Computed values

At the HSE06+D3(BJ) level, YAt3 (Cmcm) shows a bulk modulus of 25 GPa.

According to r2SCAN+rVV10, GaBr2I (C2/m) has a density of 4.507 g/cm³, a mean distance to the nearest neighbour of 2.808 Å, a lattice constant a of 10.58 Å, a lattice constant b of 4.407 Å, a lattice constant c of 5.688 Å and a β of the conventional cell of 97.93 °.

At the r²SCAN level, HfScP2 (R-3m) shows a density of states within about 0.2 eV of the Fermi level of 0.338 states/eV per atom, a mean Fermi velocity of 7.113 10⁵ m/s, a Drude plasma energy (mean over directions) of 5.555 eV, a Drude plasma energy (in the basal plane) of 5.647 eV, a Drude plasma energy (along c) of 5.365 eV and a resistivity times mean free path, ρλ (mean over directions) of 12.85 10⁻¹⁶ Ω m².

According to LDA, Ti2IrNiCu2Al2 (P-4m2) has a theoretical band gap of 0.0 eV.